At the DFT (r2SCAN) level, a (100)-oriented surface of Al$_{7}$AuSr$_{2}$ (P4mm, tetragonal) (outermost layer SrAl$_{4}$, subsurface SrAuAl$_{3}$) shows a WF of 3.68 eV.